Computed values

| formula | space group | case | functional | remark | result |
|---|---|---|---|---|---|
| BaPdS2 | Cmcm | (110) surface, ending in Ba over S, from the bulk band edges | HSE06 hybrid DFT | - | IP 4.09 eV |
| Ca2CuFeO3S | P4/nmm, no. 129 | neutral point defect v_Fe, Fe-rich | r2SCAN meta-GGA | - | defect formation energy 3.60 eV |
| Ag2In2SiSe6 | Cc, no. 9 | - | r2SCAN+rVV10 | - | formation enthalpy -0.52 eV per atom |
| NiAuF | Cmc21, no. 36 | (041) face, terminated by a half-occupied layer of Ni over F | r2SCAN meta-GGA | - | work function φ 4.83 eV |
| Zr2Si | I4/mcm | neutral Zr vacancy, Zr-rich | r2SCAN meta-GGA | - | defect formation energy 4.52 eV |
| CdSnAs1.8P0.2 | I-42d | random alloy | r2SCAN+rVV10 | - | average first-neighbour Cd–As interatomic distance 2.64 Å; average first-neighbour Cd–P interatomic distance 2.57 Å; average first-neighbour Sn–As interatomic distance 2.61 Å; average first-neighbour Sn–P interatomic distance 2.54 Å |
| LiMg2Ga | Fm-3m, no. 225 | Sn at infinite dilution | r2SCAN meta-GGA | it replaces Ga; with a chemical potential of -0.6 eV for the replaced atom | solution energy referenced to the solute's elemental chemical potential -0.48 eV |
| La3Sn | Pm-3m, no. 221 | (111) face, terminated by La3Sn over La3Sn | r2SCAN meta-GGA | - | surface relaxation Δz of the outer Sn atoms (relative to the slab center, outward positive) -0.10 Å; surface relaxation Δz of the outer La atoms (relative to the slab center, outward positive) 0.01 Å |
| Ca3In2Si3O12 | Ia-3d, no. 230 | (Ca_In + In_Ca) defect complex, charge: 0 | r2SCAN meta-GGA | - | ΔE for site exchange of a nearby atom pair 1.64 eV |
| InTe | R-3m, no. 166 | point defect I_Te | r2SCAN+rVV10 with HSE06 band edges | further charges may be stable | (+1/-1) charge transition level above the VBM 0.82 eV; (+1/-1) charge transition level below the CBM 0.14 eV |
| half-Heusler TbNiSb | - | (100) face, terminated by a half-occupied layer of Ni over TbSb | r2SCAN meta-GGA | - | surface relaxation Δz of the outer Ni atoms (relative to the slab center, outward positive) -0.49 Å |
| PdAuF4 | C2/c, no. 15 | (11-1) face, terminated by a half-occupied layer of F over Au and, on the other side, terminated by a half-occupied layer of F over F and F | r2SCAN meta-GGA | - | γ_avg 0.24 J m-2; mean tensile surface stress τ (in-plane average) -0.1 N/m |
| Ba3V2Se8 | R-3m, no. 166 | (01-15) face, terminated by 3 Se over Se, from the bulk band edges | HSE06 hybrid DFT | - | electron affinity (EA) 4.04 eV |
| Hf5B6 | Cmmm, no. 65 | (001) face, terminated by Hf2B4 over Hf3B2 | r2SCAN meta-GGA | - | work function φ 4.27 eV |
| zinc-blende GaP | F-43m | N on P's site next to Te on P's site | HSE06 hybrid DFT | the host may rearrange around N_P–Te_P(-1); shallow levels aren't counted | minimum stable defect charge q -1 e |
| monoclinic HfO2 | P21/c, no. 14 | point defect v_O, 4e site at (0.43, 0.17, 0.66), most favorable growth conditions for the defect | r2SCAN with HSE06 band edges | further charges may be stable | formation energy in the +2 charge state with the Fermi level at the valence band maximum -6.41 eV; formation energy in the +1 charge state with the Fermi level at the valence band maximum -2.87 eV; formation energy in the 0 charge state with the Fermi level at the valence band maximum 1.20 eV; formation energy in the -1 charge state with the Fermi level at the valence band maximum 6.48 eV; formation energy in the -2 charge state with the Fermi level at the valence band maximum 11.98 eV |